First-principles data

Calculations on the (110) surface of ThNiSi (space group I41md) (5.7 Å film) with r²SCAN yield a density of electronic states g(E) within roughly 0.2 eV on either side of the Fermi level of 0.858 states/eV per atom.

With HSE, we obtain for FeCr2S4 (001) (space group C2/m) (slab thickness = 15.3 Å) a density of electronic states g(E) within roughly 0.2 eV on either side of the Fermi level of 0.123 states/eV per atom, a spin polarisation near the Fermi level of 67.15 % and a maximum atom-resolved spin moment of 3.337 μB.

With r²SCAN, we obtain for the (110) surface of Sc3RhAu2 (space group P4/mmm) (9.3 Å film) (remark: doubtful) a density of electronic states g(E) within roughly 0.2 eV on either side of the Fermi level of 0.639 states/eV per atom.

Calculations on a (110) film of MnPtCuAl (about 11 Å thick, with In for the outermost Al) with vdW-DF-cx yield a density of electronic states g(E) within roughly 0.2 eV on either side of the Fermi level of 0.469 states/eV per atom, a spin polarisation near the Fermi level of -17.14 % and a maximum atom-resolved spin moment of 3.847 μB.

Calculations on a (11-20) film of NiAuSnSb (about 10 Å thick (on the ordered crystal's own axes)) with r²SCAN yield a density of electronic states g(E) within roughly 0.2 eV on either side of the Fermi level of 0.499 states/eV per atom.

Calculations on MoNi5 (space group P-62m) with GGA-PBEsol yield a density of electronic states g(E) within roughly 0.2 eV on either side of the Fermi level of 1.153 states/eV per atom, a G_VRH of 87.30 GPa, a Young's modulus E in the Hill approximation of 234.7 GPa, an elastic tensor component C11 of 390.7 GPa, an elastic tensor component C12 of 203.0 GPa and an elastic tensor component C13 of 160.8 GPa.

Calculations on Sr2Ni3 (100) (space group Immm) (slab thickness = 4.2 Å) with HISS yield a density of electronic states g(E) within roughly 0.2 eV on either side of the Fermi level of 0.762 states/eV per atom.

With HSE, we obtain for Y2ScZn (110) (space group P4mm) (slab thickness = 12.1 Å) a density of electronic states g(E) within roughly 0.2 eV on either side of the Fermi level of 0.994 states/eV per atom.

With r²SCAN, we obtain for Y2ScGa6 (10-10) (space group P6/mmm) (slab thickness = 6.3 Å) a density of electronic states g(E) within roughly 0.2 eV on either side of the Fermi level of 0.670 states/eV per atom.

With rev-vdW-DF2, we obtain for the (110) surface of Ti2TaMn (space group P4/mmm) (12.6 Å film) a density of electronic states g(E) within roughly 0.2 eV on either side of the Fermi level of 1.018 states/eV per atom.

Calculations on C54 TiGe2 (010) (slab thickness = 6.4 Å) with r²SCAN yield a density of electronic states g(E) within roughly 0.2 eV on either side of the Fermi level of 0.445 states/eV per atom.

Calculations on Cu3Si (111) (space group Pm-3m) (slab thickness = 6.2 Å) with HSE yield a density of electronic states g(E) within roughly 0.2 eV on either side of the Fermi level of 0.221 states/eV per atom.